Computed values

transition-state theory on rev-vdW-DF2//r²SCAN+rVV10 run on clean W(110) surface, reaction HfCp(NMe2)3 → Hf(C5H5)(NMe2)2* + NMe2* (HfCp(NMe2)3 = (cyclopentadienyl)tris(dimethylamido)hafnium) at a full inhibitor layer of thiophene (bound by thiophene → C4H4S*; 2.7 per nm²), 1.48 nm² cell, gas at 10 Pa (remark: not checked against measurements; other bonds change too; the product can fall back, so it assumes a further step that takes 1 s; with estimated vibrations) finished: common logarithm of the net per-site reaction rate in s⁻¹ at 150 °C, competition from other reactions ignored = -11.9, common logarithm of the net per-site reaction rate in s⁻¹ at 250 °C, competition from other reactions ignored = -12.4, common logarithm of the net per-site reaction rate in s⁻¹ at 350 °C, competition from other reactions ignored = -13.6